crystal	space group	system	functional	specific surface energy [J/m²]
tetragonal CoZnIn$_2$	P4$_2$/mnm	(1 0 1) facet, nonmagnetic calculation	r²SCAN	1.18
tetragonal ZrCu	P4/nmm	(1 0 2) facet	r²SCAN	1.80
tetragonal ordered Sr$_{2.5}$Ca$_{0.5}$PbO$_4$	I-42m	(3 1 0) facet	r²SCAN	0.64
tetragonal NaAcS$_2$	I4$_1$/amd	(0 0 1) facet	r²SCAN+rVV10	0.54
orthorhombic LuMgHf$_2$N$_4$	Imma	(1 1 0) facet	r²SCAN	1.44
trigonal NaPrGeTeS$_2$	P3m1	(01-11) facet	r²SCAN+rVV10	0.55
rhombohedral Ti$_5$Ga$_2$C$_3$	R-3m	(01-12) facet	r²SCAN	2.05
cubic LuPtSn	F-43m	(3 3 1) facet	r²SCAN	1.32
orthorhombic La$_{13}$Bi$_{11}$O$_{24}$Se$_{12}$	Amm2	(1 2 2) facet	r²SCAN	0.69
rhombohedral Ti$_3$ON	R-3	(01-15) facet	r²SCAN	2.16
LiBa4Ge2ON5	P-1	(100) surface	r²SCAN	0.73
tetragonal Cd$_2$PCl	I-42d	(1 0 1) facet	r²SCAN+rVV10	0.43
tetragonal TiRhPt$_6$BeSi	I4mm	(1 1 4) facet	r²SCAN	2.07
trigonal Sc$_3$Ni$_2$AuSnSb$_2$	P3m1	(11-20) facet, nonmagnetic calculation	r²SCAN	1.42
tetragonal Co$_4$Pt	I4/m	(2 3 1) facet	r²SCAN	2.21
TaNbN2	P-6	(12-30) surface	r²SCAN	3.01